First-principles data

At the r2SCAN+rVV10 level, K4Sn3Se8 [Ccce] shows a V/N of 30.9 Å^3/atom.